Crystal; Case; Method; Remark; Lowest-energy charge state throughout the monolayer WS2 gap [e]
O vacancy near the a-HfO2/monolayer-WS2 interface; interface 2, depth 2.2 Å into a-HfO2, 3 hafnium neighbors; HSE06+D3(BJ); "one site in one model; shallow levels aren't counted; a lower structure may be missing"; 2